Simulation summary

- antipolar orthorhombic hafnium dioxide, -1% [100] uniaxial strain: HSE06+BSE refractive index at 589 nm with excitons 2.227 [expt.: unstrained HfO2 (phase not stated): refractive index = 1.95 (infrared)]
- Al3PdRh2Hf3 in P-62m, -3% isotropic strain within the (0001) plane: r2SCAN volume 17 Å³ per atom